{"formula": "Fe4CoAl", "sg": "P4/mmm", "case": "neutral Fe-on-Al antisite defect, 24-atom supercell", "xc": "optPBE-vdW", "DOS near EF (about ±0.4 eV) [states/eV per atom]": 0.877, "near-EF spin polarization [%]": -33.33, "net μ_spin per cell [μB]": 45.77, "maximum local spin moment [μB]": 2.610}
{"formula": "Fe3Co2Pt7Ni2", "sg": "P4/mmm", "xc": "DFT-PBEsol", "DOS near EF (about ±0.4 eV) [states/eV per atom]": 1.103, "near-EF spin polarization [%]": -32.43, "VRH shear modulus G [GPa]": 115.4, "aggregate Young's modulus Y (VRH) [GPa]": 299.2, "C11 [GPa]": 455.4, "C12 [GPa]": 110.5}
{"formula": "Au3Cu", "sg": "Pm-3m", "case": "Rh substituting for Cu, 1 in 8", "xc": "DFT (r2SCAN)", "DOS near EF (about ±0.4 eV) [states/eV per atom]": 0.329}
{"formula": "Ta4NbW11Ge4Si28", "sg": "I4mm", "xc": "hybrid DFT (HSE06)", "DOS near EF (about ±0.4 eV) [states/eV per atom]": 0.192}
{"formula": "Ba2AuCu", "sg": "Pmc21", "xc": "DFT-PBEsol", "DOS near EF (about ±0.4 eV) [states/eV per atom]": 0.663}
{"formula": "CaRh2GaGe", "sg": "I4mm", "case": "neutral Rh vacancy, 25-atom supercell", "xc": "AM05", "DOS near EF (about ±0.4 eV) [states/eV per atom]": 0.479}
{"formula": "Zr3Ni8Al", "sg": "Cm", "xc": "hybrid DFT (HSE06)", "DOS near EF (about ±0.4 eV) [states/eV per atom]": 0.495}
{"formula": "MnPt4Co5", "sg": "P4/m", "xc": "DFT-PBEsol", "DOS near EF (about ±0.4 eV) [states/eV per atom]": 1.365, "near-EF spin polarization [%]": -37.18, "maximum local spin moment [μB]": 3.100}